When orthorhombic LaPd2Cu (space group Pnma) is calculated with DFT-r2SCAN, the quadrupole coupling size (Pd) is 153 MHz, the highest NQR line (Pd) is 40.6 MHz, the field gradient Vzz (Cu) is 7.11 ×10²¹ V/m², the field gradient's asymmetry (Cu) is 0.41, the quadrupole coupling size (Cu) is 37.8 MHz and the highest NQR line (Cu) is 19.4 MHz.

When rhombohedral Zr6SbN (space group R-3) is calculated with DFT-r2SCAN, the permittivity at 633 nm (ε1) is 3.1 and the permittivity at 633 nm (ε2) is 20.

When rhombohedral Bi3Mg2Sb3O14 (space group R-3m) is calculated with DFT-r2SCAN, the field gradient Vzz (Bi) is -26.6 ×10²¹ V/m², the field gradient's asymmetry (Bi) is 0.59, the quadrupole coupling size (Bi) is 271 MHz, the highest NQR line (Bi) is 43.9 MHz, the field gradient Vzz (Sb) is -14.9 ×10²¹ V/m² and the field gradient's asymmetry (Sb) is 0.18.

When tetragonal SrCu4Al8 (space group I4/mmm) is calculated with DFT-r2SCAN, the permittivity at 633 nm (ε1) is -5.3 and the permittivity at 633 nm (ε2) is 36.